First-principles data

Within r²SCAN, Al4 O8 Ra1 Sr1 in Imm2 is found to have an E_above_hull of 0.0 meV/atom, a cohesive energy (E$_{coh}$) of 6.21 eV per atom, a ρ$_{calc}$ of 4.63 g/cc and a formation enthalpy with spin-orbit coupling of -3.323 eV per atom.